First-principles data

amorphous In-Ga-Zn-O (In:Ga:Zn = 3:1:1), Ga atom (neighbours O at 1.80, 1.85 and 1.85 Å; nearest metal In at 3.02 Å; 1.98 Å from the defect) at an O vacancy (charge +1; the missing O was bonded to 3 In and 1 Ga; nearest metals In at 1.9 Å, Ga at 2.0 Å, In at 2.7 Å, In at 2.7 Å and In at 3.6 Å) by DFT (r2SCAN) (remark: a learned potential made the glass; this form is never the stable one in HSE06) => s-like net spin within the atom's PAW radius 0.024 electrons, p-projected spin density integrated over the atomic PAW sphere 0.045 electrons, d-projected spin population within the atomic PAW sphere 0.014 electrons